First-principles data

Task: estimate the rev-vdW-DF2 result for an ordered monolayer of the thiol C18H38S (R-SH → RS* + ½ H2, R = octadecyl) on bare Ru(0001) (5.29 molecules per nm², 1 per cell).
Answer: count of tail torsion angles in the gauche state 0 per cell, number of adsorbate–surface bonds averaged over the molecules 3 per molecule and mean d(S_mol–Ru_surf) 2.34 Å

Q: What does rev-vdW-DF2 give for an ordered monolayer of the amine C12H27N (R-NH2 → RNH2*, R = dodecyl) on bare rutile GeO2(110) (3.74 molecules per nm², 2 per cell) (remark: sensitive to the slab's thickness)?
A: The count of tail torsion angles in the gauche state is 0 per cell, the number of adsorbate–surface bonds averaged over the molecules is 1 per molecule and the mean d(N_mol–Ge_surf) is 2.12 Å.

Task: estimate the rev-vdW-DF2 result for an ordered monolayer of the sulfonic acid C4H10O3S (R-SO3H → RSO3* + ½ H2, R = butyl) on pristine (110) face of NiAl (Γ = 4.33 molecules nm⁻², 1/cell).
Answer: count of tail torsion angles in the gauche state 0 per cell, number of adsorbate–surface bonds averaged over the molecules 2 per molecule and mean d(O_mol–Al_surf) 1.92 Å

Q: What does rev-vdW-DF2 give for an ordered monolayer of the aminosilane C15H36N2Si (O-H* + R-SiMe2(NMe2) → O-SiMe2R* + HNMe2, R = 11-aminoundecyl) on β-Si3N4(0001) with 6.0 OH and 6.0 NH per nm² (2 molecules per nm², 1 per cell)?
A: The count of tail torsion angles in the gauche state is 0 per cell, the number of adsorbate–surface bonds averaged over the molecules is 1 per molecule and the length of the bond between the molecule's silicon atom and the surface oxygen atom is 1.68 Å.

Task: estimate the rev-vdW-DF2 result for an ordered monolayer of the sulfonic acid C8H18O3S (R-SO3H → RSO3* + H*, R = octyl, H* on a surface anion) on uncoated rutile-phase TiO2(110) (Γ = 2.61 molecules nm⁻², 1/cell) (remark: sensitive to the slab's thickness).
Answer: count of tail torsion angles in the gauche state 0 per cell, number of adsorbate–surface bonds averaged over the molecules 2 per molecule and mean d(O_mol–Ti_surf) 2.09 Å

Q: What does rev-vdW-DF2 give for an ordered monolayer of the carboxylic acid C13H26O2 (R-COOH → RCOO* + ½ H2, R = dodecyl) on Al(111) (clean surface) (Γ = 4.84 molecules nm⁻², 1/cell)?
A: The count of tail torsion angles in the gauche state is 0 per cell, the number of adsorbate–surface bonds averaged over the molecules is 2 per molecule and the mean d(O_mol–Al_surf) is 1.92 Å.

Task: estimate the rev-vdW-DF2 result for an ordered monolayer of the phosphonic acid C12H24F3O3P (R-PO(OH)2 → RPO3H* + ½ H2, R = 12,12,12-trifluorododecyl) on bare Rh(111) (4.6 molecules per nm², 2 per cell).
Answer: count of tail torsion angles in the gauche state 0 per cell, number of adsorbate–surface bonds averaged over the molecules 2 per molecule and mean d(O_mol–Rh_surf) 2.13 Å

Task: estimate the rev-vdW-DF2 result for an ordered monolayer of the amine C8H19N (R-NH2 → RNH2*, R = octyl) on bare WC(0001), ending in W (Γ = 5.47 molecules nm⁻², 2/cell).
Answer: count of tail torsion angles in the gauche state 0 per cell, number of adsorbate–surface bonds averaged over the molecules 1 per molecule and mean d(N_mol–W_surf) 2.35 Å

Task: estimate the rev-vdW-DF2 result for an ordered monolayer of the aminosilane C12H29NSi (O-H* + R-SiMe2(NMe2) → O-SiMe2R* + HNMe2, R = octyl) on Si(111), with one OH on each top Si atom (Γ = 2.61 molecules nm⁻², 1/cell).
Answer: count of tail torsion angles in the gauche state 0 per cell, number of adsorbate–surface bonds averaged over the molecules 1 per molecule and length of the bond between the molecule's silicon atom and the surface oxygen atom 1.68 Å

Q: What does rev-vdW-DF2 give for an ordered monolayer of the phosphonic acid C11H25O4P (R-PO(OH)2 → RPO3H* + ½ H2, R = 11-hydroxyundecyl) on pristine (100) face of TiN (Γ = 3.2 molecules nm⁻², 2/cell)?
A: The count of tail torsion angles in the gauche state is 0 per cell, the number of adsorbate–surface bonds averaged over the molecules is 2 per molecule and the mean d(O_mol–Ti_surf) is 2.09 Å.

Q: What does rev-vdW-DF2 give for an ordered monolayer of the sulfonic acid C12H26O3S (R-SO3H → RSO3* + H*, R = dodecyl, H* on a surface anion) on pristine (10-10) face of GaN (Γ = 4.06 molecules nm⁻², 2/cell)?
A: The count of tail torsion angles in the gauche state is 0 per cell, the number of adsorbate–surface bonds averaged over the molecules is 1.5 per molecule and the mean d(O_mol–Ga_surf) is 1.97 Å.

Task: estimate the rev-vdW-DF2 result for an ordered monolayer of the phosphonic acid C11H25O4P (R-PO(OH)2 → RPO3H* + ½ H2, R = 11-hydroxyundecyl) on Ag(111) (clean surface) (Γ = 3.47 molecules nm⁻², 1/cell).
Answer: count of tail torsion angles in the gauche state 0 per cell, number of adsorbate–surface bonds averaged over the molecules 3 per molecule and mean d(O_mol–Ag_surf) 2.40 Å